Computed values

## Mn impurity at the Σ9 (114)[1-10] symmetric tilt grain boundary in face-centered cubic Ir, A = 1.25 nm² per solute
r2SCAN results
remark: only its sign was checked against measurements; the parted cell's thin grains changed as it relaxed
solute-induced change in the work of separation per solute atom in the Rice-Wang model, solute staying where cleavage leaves it (negative = embrittling): 0.13 eV
solute-induced change in work of separation, without solute migration to a more stable surface site: 0.02 J m⁻²

## gaseous Sn(NEtMe)3, name: tris(ethylmethylamido)tin
ωB97M-V//ωB97X-D3(BJ) results
N 2p weight in the hole orbital created by vertical ionization: 43 %
Sn 5p weight in the hole orbital created by vertical ionization: 24 %
Sn 5s weight in the hole orbital created by vertical ionization: 18 %
H 1s weight in the hole orbital created by vertical ionization: 8 %
C 2p weight in the hole orbital created by vertical ionization: 5 %
rms radius of the hole orbital for vertical ionization: 2.3 angstrom

## gas-phase dissociative electron attachment e⁻ + TiF4(py) → TiF3(py)⁻ + F, py: pyridine
r²SCAN-D4//ωB97X-D3(BJ) results
remark: not checked against measurements; a ground state's spin is unsure
0 K thermochemical limit for the reaction: 4.62 eV

## M-phase (P21/c) ZrO2 (-111) film with 6 layers of metal ions and vacuum on both sides, bare, doped with 1 Ti for Zr per 44 Å² cell, dopants in the second cation layer
LDA on r²SCAN+rVV10 geometries results
remark: the same calculation in r2SCAN+rVV10 missed its lab check
E_seg (vs. middle of the film, negative = favorable): 0.006 eV per Ti

## NH2 adsorbed on bare Pd(111), coverage 0.95 per nm², intact
rev-vdW-DF2 results
remark: the same calculation in r2SCAN+rVV10 missed its lab check
E_ads (negative for stable adsorption): -2.66 eV

## gas-phase electron–HfHF2 collision process yielding the HfHF⁺ fragment ion, a neutral F atom and 2 free electrons
B2GP-PLYP-D3(BJ)//ωB97X-D3(BJ) results
remark: not checked against measurements
0 K thermochemical limit for the reaction: 14.19 eV

## gas-phase reaction cyclo[C(CH(CH3)2)CH2CH2CH(CH3)CH2CH] → cyclo[C(CHCH3)CH2CH2CH(CH3)CH2CH] + CH3
a collision-limit estimate on CCSD(T)//PBE0-D3(BJ) with Lindemann falloff results
remark: not checked against measurements
log10 of the upper-bound first-order rate constant (s⁻¹) at 300 °C under 100 Pa of N2: -9.0

## amorphous InGaZnO4 (cooled at 270 K/ps), Ga atom (neighbours O at 1.82, 1.86, 1.86 and 1.86 Å; nearest metal Zn at 2.97 Å; 4.38 Å from the defect) at an O vacancy (charge +1; the missing O was bonded to 2 In and 1 Zn; nearest metals Zn at 1.9 Å, In at 2.2 Å, In at 2.5 Å, Zn at 2.8 Å and Zn at 3.1 Å)
LAK on r²SCAN geometries results
remark: a learned potential made the glass; this form is never the stable one in HSE06
integrated s spin density within the atom's PAW sphere: 0.002 electrons
on-site p spin magnetisation within the PAW radius: 0.002 electrons
d component of the site-projected spin magnetisation (PAW sphere): 0.002 electrons

## FeSi-type RuSi (P2_13), interstitial copper atom (Cu_i)
DD-RSH-CAM results
remark: an unsure finite-size correction; a lower state may be missing; this method missed its lab check on levels
zero-phonon line energy E_ZPL for capture of a hole by the defect with charge 0: 0.25 eV
structural relaxation energy after a defect of charge 0 captures a hole: 0.06 eV
PL peak position for radiative hole capture by the 0 charge state: 0.19 eV
full width at half maximum of the emission band at room temperature for hole capture at charge 0: 0.14 eV

## the reaction SiCl2SiCl3* → SiCl3* + SiCl2* on Si-terminated C49-TiSi2(021) (axes a < c < b)
optB88-vdW//rev-vdW-DF2 results
remark: the same calculation in rev-vdW-DF2 missed its lab check
Ea from the adsorbed reactant: 0.65 eV

## reaction Ti(N(CH3)2)2(HCl)(NH2)Cl* → Ti(N(CH3)2)2(NH2)Cl* + HCl* on N/Ti-terminated TiN(100)
RPBE//rev-vdW-DF2 results
remark: freeing the products takes more than this barrier; only an estimate, as no saddle converged; a reactant or product has no intact minimum; the top lies below the separated reactants or products
Ea from the adsorbed reactant: -0.14 eV

## gas-phase reaction SiH3I → SiH2 + HI
transition-state theory on r²SCAN-D4//PBE0-D3(BJ) results
remark: not checked against measurements; the saddle lies below the separated products
log10 of the first-order rate coefficient at the high-pressure limit, in s⁻¹, at 200 °C: -18.1
log10 of the first-order rate coefficient at the high-pressure limit, in s⁻¹, at 300 °C: -11.9
log10 of the first-order rate coefficient at the high-pressure limit, in s⁻¹, at 400 °C: -7.7